Computed values

We ran r2SCAN on HfO₂ (Pca2₁) (polar orthorhombic phase (b < c < a), tension in the [100] direction, other stresses zero) and found that its lateral strain in the [010] direction at 1% elongation is -0.3 %, its lateral strain in the [010] direction at 2.5% elongation is -0.7 %, its lateral strain in the [010] direction at 3.8% elongation is -1.0 %, its lateral strain in the [010] direction at 4.4% elongation is -1.1 % and its lateral strain in the [010] direction at 5% elongation is -1.1 %.